Ga$_2$Al$_6$As$_5$Sb$_3$ (Cm, No. 8), V$_{\mathrm{Sb}}^{×}$ (site 2 of 3), 48-atom cell, from the pure elements; HSE06 hybrid DFT (remark: doubtful: it includes the strain energy of another functional's geometry); ΔE$_f$: 3.22 eV
enargite-type Cu$_3$SbS$_4$, Ga$_{\mathrm{Cu}}$ (site 2 of 2), 1 in 12; DFT (PBEsol) (remark: doubtful: the average over energy may be far from the value at the Fermi level itself, and can even change the other way); DOS within ~0.4 eV of E$_F$: 0.395 states/eV per atom
Sr2La2O5 (Cmce), (001) surface, 10.2 Å film; HSE06 hybrid DFT; average nearest-neighbor distance ⟨d$_{NN}$⟩: 2.335 Å; film thickness (nucleus to nucleus): 8.973 Å; min. internuclear distance: 2.277 Å
Zr2Pt2SSe7 (P3m1), P substituting for Se (site 3 of 7), 1 in 21; r2SCAN+D3(BJ); a-axis length: 3.727 Å; lattice parameter c: 22.21 Å; mean dopant–neighbour distance over the 3 closest atoms: 2.533 Å; ΔV$_{atom}$/V$_{atom}$: -1.950 %
Zr$_2$NbIn, slab model of the (110) surface, about 12 Å thick, with Pb for the outermost In; HSE06 hybrid DFT; calculated VBM–CBM gap: 0.00 eV
TaNbS4 (C2/m); PET-OMat-S (machine-learned potential) (remark: doubtful: it includes the strain energy of another functional's geometry); enthalpy of mixing ΔH$_{mix}$ from the P63/mmc end members TaS$_2$ and NbS$_2$: -1.898 meV/atom
Sn2PtSe6 (R-3), sheet, 2 layers; HSEsol; ionization potential (IP): 6.55 eV
ZrW2Te6 (P-31m); HSE06 hybrid DFT; DOS within ~0.4 eV of E$_F$: 0.360 states/eV per atom